Calculated properties

According to optB88-vdW//r2SCAN+rVV10, the reaction Ru(PhEt)(Et-chd) → Ru(PhEt)* + Et-chd* (Ru(PhEt)(Et-chd) = (1-ethyl-1,4-cyclohexadiene)(ethylbenzene)ruthenium) at a full inhibitor layer of pyridine (bound by pyridine → pyridine*; 2.5 per nm²), less one molecule per cell, on bare Ru(0001) (1.57 nm² cell) (remark: not checked against measurements) has a reaction energy to the adsorbed products, relative to the separated reactants of -2.59 eV.